DFT results

| formula | space group | theory | average volume per atom [A^3/atom] |
|---|---|---|---|
| AlHgSbTe | R3m, no. 160 | r2SCAN | 32.2 |